First-principles data

compound; space group; theory; result
AgCd2AlSe4; I-42m; PBEsol; θ_D^el 199.5 K
caesium arsenate; Imm2; BEEF-vdW; electron band mass 0.43 m_e